{"compound": "reaction Mo(N(CH3)2)4* → Mo(N(CH3)2)3* + N(CH3)2* on Mo(110)", "method": "harmonic transition-state theory on r²SCAN+rVV10//rev-vdW-DF2", "remark": "the same calculation in rev-vdW-DF2 missed its lab check on barriers", "log10 k_fwd (s⁻¹) at 200 °C": 12.4, "log10 k_fwd (s⁻¹) at 300 °C": 12.5, "log10 k_fwd (s⁻¹) at 400 °C": 12.5, "log10 of the backward rate constant in site⁻¹ s⁻¹ at 300 °C and unit coverages": -2.5, "log10 of the probability of reaction per surface impingement from the gas at 300 °C": 0.0}
{"compound": "the reaction Ru(hfac)2* + O* → Ru(CF3C(O)CC(CF3)O)(hfac)* + OH* on Ru(0001)", "system": "hfac: hexafluoroacetylacetonate", "method": "harmonic transition-state theory on rev-vdW-DF2", "remark": "this method missed its lab check on barriers", "log10 of the site-normalized forward rate constant in s⁻¹ at unit coverages, 200 °C": -7.1, "log10 of the site-normalized forward rate constant in s⁻¹ at unit coverages, 300 °C": -3.5, "log10 of the site-normalized forward rate constant in s⁻¹ at unit coverages, 400 °C": -1.0, "log10 of the backward rate constant in site⁻¹ s⁻¹ at 300 °C and unit coverages": 2.8}
{"compound": "RhCl(CO)2(a) → RhCl(CO)(a) + CO(a) on boron-precovered rhodium (111) at 23.8 B nm⁻²", "system": "slab cell with a surface area of 1.01 nm²", "method": "harmonic transition-state theory on optB88-vdW//rev-vdW-DF2", "remark": "the same calculation in rev-vdW-DF2 missed its lab check on clean surfaces' barriers; the surface itself rearranges; an adsorbed state may be short-lived; it may split as it lands; the layer has a lower arrangement that the search missed; the barrier may be too high, as the path starts above the reactants' lowest state; the layer rearranges into a lower form than its reference; may be too fast, as any rise to the separated fragments isn't counted", "log10 k_fwd (s⁻¹) at 200 °C": 5.7, "log10 k_fwd (s⁻¹) at 300 °C": 6.9, "log10 k_fwd (s⁻¹) at 400 °C": 7.8}